Q: What does r2SCAN on HSE06 geometries give for the Mg_{Si}-Si_{C} associate in 4H-SiC (4H polytype, charge +1, spin 1/2, on the hexagonal site of Si and the quasi-cubic site of C, about Cs symmetry, nucleus: C with 4 Si at 1.86 to 1.90 Å, 3.44 Å from the atom with the most spin, mean of 2 alike) (remark: this charge is never the stable one)?
A: The Voronoi spin population of the atom is 0.021 electrons.

Q: What does r2SCAN on HSE06 geometries give for the La_{Hf}-Y_{Hf} associate in o-HfO2 in Pca2_1 (charge -1, spin 1/2, about C1 symmetry, nucleus: Hf with 7 O at 2.04 to 2.23 Å, 3.02 Å from the atom with the most spin) (remark: this charge is never the stable one; the electron may be partly the host's own)?
A: The Voronoi spin population of the atom is -0.005 electrons.

Q: What does r2SCAN on HSE06 geometries give for B on Si's site next to Si on N's site in beta-Si3N4 in P63/m (charge +1, spin 1/2, on the N site with 3 Si at a mean 1.73 Å, about C1 symmetry, nucleus: Si with 3 N at 1.70 to 1.73 Å and 1 Si at 2.21 Å, 2.21 Å from the atom with the most spin)?
A: The Voronoi spin population of the atom is 0.024 electrons.

Task: estimate the PBEsol on HSE06 geometries result for Hf_{Ga} in GaP (charge -1, spin 1, about C3v symmetry, nucleus: P with 3 Ga at 2.34 Å and 1 Hf at 2.49 Å, 2.49 Å from the atom with the most spin).
Answer: Voronoi spin population of the atom 0.051 electrons

Q: What does r2SCAN on HSE06 geometries give for the Ge_{Si}-S_{Si} associate in Si (charge +1, spin 1/2, about C3v symmetry, nucleus: Si with 1 S at 2.34 Å and 3 Si at 2.34 to 2.37 Å, 4.19 Å from the atom with the most spin, mean of 3 alike)?
A: The Voronoi spin population of the atom is 0.044 electrons.

Task: estimate the DD-PBE0 on HSE06 geometries result for W_{Hf} in ordered Hf0.5Zr0.5O2 in Pc (polar orthorhombic phase, Hf and Zr in alternate (001) planes, charge +1, spin 1/2, about C1 symmetry, nucleus: Zr with 7 O at 2.02 to 2.27 Å, 3.42 Å from the atom with the most spin).
Answer: Voronoi spin population of the atom 0.007 electrons

Q: What does r2SCAN on HSE06 geometries give for Cr_{Si} in sinoite (Si2N2O) (charge -1, spin 3/2, about C1 symmetry, nucleus: Si with 1 O at 1.62 Å and 3 N at 1.66 to 1.74 Å, 3.02 Å from the atom with the most spin)?
A: The Voronoi spin population of the atom is 0.013 electrons.

Task: estimate the r2SCAN on HSE06 geometries result for the C_{Si}-Li_{i} associate in alpha-quartz SiO2 in P3_221 (charge 0, spin 1/2, about C1 symmetry, nucleus: Si with 4 O at 1.61 to 1.62 Å, 2.92 Å from the atom with the most spin).
Answer: Voronoi spin population of the atom 0.014 electrons

Task: estimate the r2SCAN on HSE06 geometries result for the Mg_{C}-N_{C} associate in C in Fd-3m (charge +1, spin 1, about C3v symmetry, nucleus: C with 4 C at 1.52 to 1.55 Å, 2.31 Å from the atom with the most spin, mean of 3 alike).
Answer: Voronoi spin population of the atom 0.037 electrons

Q: What does PBEsol on HSE06 geometries give for the P_{Si}-Vac_{Zr} associate in zircon-type ZrSiO4 (charge 0, spin 1/2, about C1 symmetry, nucleus: Si with 4 O at 1.60 to 1.70 Å, 1.7 Å from the atom with the most spin) (remark: this charge is never the stable one)?
A: The Voronoi spin population of the atom is -0.005 electrons.

Task: estimate the DD-PBE0 on HSE06 geometries result for Ge on Y's site in cubic Y2O3 in Ia-3 (charge 0, spin 1/2, on the Y site with 6 O at a mean 2.28 Å, about C3 symmetry, nucleus: Y with 6 O at 2.24 to 2.35 Å, 3.79 Å from the atom with the most spin, mean of 3 alike) (remark: this charge is never the stable one).
Answer: Voronoi spin population of the atom 0.005 electrons

Q: What does DD-PBE0 on HSE06 geometries give for the C_{Ge}-Vac_{Ge} associate in Ge (at the measured lattice, charge -1, spin 1/2, about Cs symmetry, nucleus: Ge with 4 Ge at 2.45 to 2.46 Å, 5.81 Å from the atom with the most spin) (remark: sensitive to the k-mesh)?
A: The Voronoi spin population of the atom is 0.011 electrons.

Q: What does PBEsol on HSE06 geometries give for F on O's site next to Nb on Zr's site in monoclinic ZrO2 in P21/c (charge +1, spin 1/2, on the O site with 3 Zr at a mean 2.09 Å, about C1 symmetry, nucleus: F with 2 Zr at 2.15 to 2.28 Å and 1 Nb at 2.23 Å, part of the defect, 2.23 Å from the atom with the most spin)?
A: The Voronoi spin population of the atom is 0.036 electrons.

Q: What does r2SCAN on HSE06 geometries give for Bi_{Hf} in hafnon (HfSiO4) (charge 0, spin 1/2, about D2d symmetry, nucleus: Si with 4 O at 1.62 to 1.63 Å, 3.03 Å from the atom with the most spin, mean of 2 alike)?
A: The Voronoi spin population of the atom is 0.004 electrons.

Task: estimate the HSE06 result for the C_{Al}-La_{Al} associate in sapphire (Al2O3) (charge 0, spin 1/2, about C1 symmetry, nucleus: La with 10 O at 2.11 to 2.97 Å, part of the defect, 3.17 Å from the atom with the most spin).
Answer: Voronoi spin population of the atom 0.004 electrons, atomic d spin population ρd (PAW sphere) 0.003 electrons and f-orbital spin population in the atom's PAW sphere 0.002 electrons

Q: What does r2SCAN on HSE06 geometries give for the Cd_{In}-Cd_{In} associate in InP (charge -1, spin 1/2, about C2v symmetry, nucleus: In with 4 P at 2.52 to 2.57 Å, 2.52 Å from the atom with the most spin, mean of 2 alike) (remark: probably depends on the cell's size)?
A: The Voronoi spin population of the atom is -0.003 electrons.

Task: estimate the PBEsol on HSE06 geometries result for the Fe_{Ga}-In_{Ga} associate in GaN (charge 0, spin 5/2, about Cs symmetry, nucleus: Ga with 4 N at 1.94 to 1.96 Å, 3.19 Å from the atom with the most spin, mean of 2 alike).
Answer: Voronoi spin population of the atom 0.014 electrons

Task: estimate the HSE06 result for Fe_{Mg} in MgO (charge 0, spin 2, about C2h symmetry, nucleus: Fe with 6 O at 2.12 to 2.15 Å, part of the defect and with the most spin).
Answer: Voronoi spin population of the atom 3.679 electrons, site-projected net spin of s character (PAW sphere) 0.014 electrons, PAW-sphere p spin population of the atom 0.015 electrons and atomic d spin population ρd (PAW sphere) 3.615 electrons

Task: estimate the HSE06 result for Pd_{Ti} in tetragonal SrTiO3 in I4/mcm (charge -2, spin 1, about Ci symmetry, nucleus: Pd with 6 O at 2.12 Å, part of the defect and with the most spin) (remark: some of the distortion may be the host's own).
Answer: Voronoi spin population of the atom 1.388 electrons, site-projected net spin of s character (PAW sphere) -0.001 electrons, PAW-sphere p spin population of the atom -0.004 electrons and atomic d spin population ρd (PAW sphere) 1.395 electrons

Task: estimate the HSE06 result for the Ga_{Si}-Ga_{Si} associate in zinc-blende Si0.5Ge0.5 in F-43m (an ordered alloy, charge -1, spin 1/2, about C2v symmetry, nucleus: Si with 4 Ge at 2.40 Å, 6.05 Å from the atom with the most spin, mean of 2 alike) (remark: the cell is far too small for this state).
Answer: Voronoi spin population of the atom 0.025 electrons, site-projected net spin of s character (PAW sphere) 0.001 electrons, PAW-sphere p spin population of the atom 0.010 electrons and atomic d spin population ρd (PAW sphere) 0.001 electrons